Calculated properties

Cs2AgAuTe2 in P-6m2, hexagonal
functional: BEEF-vdW
remark: without LO-TO splitting
highest zone-center phonon: 116 cm⁻¹